Calculated properties

DFT-r2SCAN run on CoIr2 (Cm) finished: mean Bader charge (Co) = 0.49 e, mean Bader charge (Ir) = -0.25 e
DFT-r2SCAN run on Nb6IrSb (Pm-3) finished: mean Bader charge (Nb) = 0.56 e, mean Bader charge (Ir) = -2.13 e, mean Bader charge (Sb) = -1.21 e
r2SCAN+rVV10 run on CsTl2HgCl5 (I4/mcm) finished: mean Bader charge (Cs) = 0.87 e, mean Bader charge (Tl) = 0.75 e, mean Bader charge (Hg) = 0.85 e, mean Bader charge (Cl) = -0.64 e
r2SCAN+U run on Co3B7O13I (R3c) finished: mean Bader charge (Co) = 1.38 e, mean Bader charge (B) = 2.44 e, mean Bader charge (O) = -1.59 e, mean Bader charge (I) = -0.51 e
DFT-r2SCAN run on YRh2In5 (Immm) finished: mean Bader charge (Y) = 1.75 e, mean Bader charge (Rh) = -1.23 e, mean Bader charge (In) = 0.14 e
r2SCAN+U run on lanthanum cobaltite (R-3c) finished: mean Bader charge (Co) = 1.56 e, mean Bader charge (O) = -1.24 e
DFT-r2SCAN run on Y3Ni6Ge2 (Im-3m) finished: mean Bader charge (Y) = 1.51 e, mean Bader charge (Ni) = -0.48 e, mean Bader charge (Ge) = -0.70 e
r2SCAN+rVV10 run on Na3Bi2SbTe6 (C2/m) finished: mean Bader charge (Na) = 0.84 e, mean Bader charge (Bi) = 0.88 e, mean Bader charge (Sb) = 0.74 e, mean Bader charge (Te) = -0.84 e
DFT-r2SCAN run on La4Ni6Al23 (C2/m) finished: mean Bader charge (La) = 1.15 e, mean Bader charge (Ni) = -3.45 e, mean Bader charge (Al) = 0.70 e
r2SCAN+rVV10 run on Rb2NaNbSe4 (Fddd) finished: mean Bader charge (Rb) = 0.83 e, mean Bader charge (Na) = 0.84 e, mean Bader charge (Nb) = 1.66 e, mean Bader charge (Se) = -1.04 e
DFT-r2SCAN run on Ag14InSb (Amm2) finished: mean Bader charge (Ag) = -0.03 e, mean Bader charge (In) = 0.41 e, mean Bader charge (Sb) = -0.04 e
DFT-r2SCAN run on Mg3Rh2CuIn3 (P-62m) finished: mean Bader charge (Mg) = 1.58 e, mean Bader charge (Rh) = -1.70 e, mean Bader charge (Cu) = -0.71 e, mean Bader charge (In) = -0.20 e
DFT-r2SCAN run on bismuth tungstate (Pca21) finished: mean Bader charge (Bi) = 2.00 e, mean Bader charge (W) = 3.10 e, mean Bader charge (O) = -1.18 e
DFT-r2SCAN run on CaYPt (Pnma) finished: mean Bader charge (Ca) = 1.32 e, mean Bader charge (Y) = 1.47 e, mean Bader charge (Pt) = -2.79 e
DFT-r2SCAN run on CaThN2 (I41/amd) finished: mean Bader charge (Ca) = 1.46 e, mean Bader charge (Th) = 2.34 e, mean Bader charge (N) = -1.90 e
r2SCAN+rVV10 run on C12H26Br2CaN6O8 (P-1) finished: mean Bader charge (Ca) = 1.68 e, mean Bader charge (C) = 0.67 e, mean Bader charge (O) = -1.28 e, mean Bader charge (N) = -1.28 e, mean Bader charge (H) = 0.37 e, mean Bader charge (Br) = -0.74 e
r2SCAN+rVV10 run on Y4GaTe2Se (P2/m) finished: mean Bader charge (Y) = 1.67 e, mean Bader charge (Ga) = -2.19 e, mean Bader charge (Te) = -1.46 e, mean Bader charge (Se) = -1.59 e
DFT-r2SCAN run on Cr3AlC2 (P63/mmc) finished: mean Bader charge (Cr) = 0.99 e, mean Bader charge (Al) = 0.06 e, mean Bader charge (C) = -1.51 e
r2SCAN+rVV10 run on In4SbSe3 (I4/mmm) finished: mean Bader charge (In) = 0.81 e, mean Bader charge (Sb) = -0.47 e, mean Bader charge (Se) = -0.92 e
DFT-r2SCAN run on Y3Co4Ni2 (P-6m2) finished: mean Bader charge (Y) = 1.70 e, mean Bader charge (Co) = -0.82 e, mean Bader charge (Ni) = -0.90 e
DFT-r2SCAN run on HfZrRh2 (Amm2) finished: mean Bader charge (Hf) = 1.60 e, mean Bader charge (Zr) = 1.59 e, mean Bader charge (Rh) = -1.60 e
DFT-r2SCAN run on Ta2MnCo (Fm-3m) finished: mean Bader charge (Ta) = 0.82 e, mean Bader charge (Mn) = -0.85 e, mean Bader charge (Co) = -0.79 e
DFT-r2SCAN run on Cs2CuCl2F4 (I4/mmm) finished: mean Bader charge (Cs) = 0.91 e, mean Bader charge (Cu) = 1.35 e, mean Bader charge (Cl) = -0.08 e, mean Bader charge (F) = -0.75 e
r2SCAN+rVV10 run on C20H14ClNO4 (P-1) finished: mean Bader charge (C) = 0.26 e, mean Bader charge (H) = 0.08 e, mean Bader charge (O) = -1.19 e, mean Bader charge (N) = -1.28 e, mean Bader charge (Cl) = -0.25 e